Computed values

Crystal & Space group & System & Method & Remark & Electronic DOS in a window of about ±0.4 eV centered on the Fermi energy [states/eV per atom] \\
\hline
Hf3S2SeTe3 & Cm & Te_S× (site 2 of 2), 27-atom cell & r²SCAN & - & 0.141 \\
VPt14Zn & P4/mmm & neutral Pt vacancy (site 1 of 5), 32-atom cell & r2SCAN+D3(BJ)-ATM & - & 1.006 \\
Ge3InIr4Sr2 & C222 & As_Ge (4-fold site), 1 in 9 & r2SCAN+D3(BJ)-ATM+SOC & - & 0.434 \\
IrV3Zr2 & R-3m & Pt_Ir, 25% Pt & LDA & doubtful: the average over energy may be far from the value at the Fermi level itself, and can even change the other way & 0.928 \\
As4HgZn & F222 & - & PBEsol & - & 0.141 \\
C7Ta4V3 & R-3m & P_C (site 4 of 4), 14.3% P & HSE12s & - & 0.376 \\
CuIn2S2Se2 & C2 & V_Se×, 35-atom cell & r2SCAN+D3(BJ)-ATM & - & 0.567 \\
ZrSe2 (zirconium diselenide) & P6_3/mmc & - & rVV10 & - & 0.375 \\